r2SCAN meta-GGA predicts that CaAu₂Zn₃ in P6/mmm, no. 191 has a Vzz at the Au nucleus of 17.7 ×10²¹ V/m², a gold electric field gradient (EFG) asymmetry parameter of 0.24, a magnitude of the Au quadrupole coupling constant of 234 MHz and a highest Au NQR frequency of 118 MHz. r2SCAN with spin–orbit coupling gives Ni₂RhPd in P4/mmm, no. 123 a magnetocrystalline anisotropy K of 1.54 MJ/m³, a magnetic anisotropy energy (MAE) of 0.16 meV per magnetic atom, an anisotropy field of 5.5 T, a κ (magnetic hardness) of 1.96 and an upper bound on (BH)_max of 100 kJ/m³. r2SCAN meta-GGA gives Ca3Au in Cmcm a Vzz at the Au nucleus of 10.8 ×10²¹ V/m², a gold electric field gradient (EFG) asymmetry parameter of 0.27, a magnitude of the Au quadrupole coupling constant of 142 MHz and a highest Au NQR frequency of 72.1 MHz. r2SCAN+rVV10 with HSE06 band edges gives the Cu(110)/Bi₂Sn₂O₇(110) interface (remark: this method failed a lab check: a barrier's change between two metals on one substrate) an n-type Schottky barrier of 0.44 eV.